Simulation summary

| Compound | Symmetry | Method | Remark | ΔH_mix relative to Mg6NiO8 (Fm-3m) and Be6NiO8 (Fm-3m) [meV/atom] |
|---|---|---|---|---|
| monoclinic Mg3Be3NiO8 | C2/m, No. 12 | HSE06 | doubtful: the cell and its end members may not have kept one structure | 116.5 |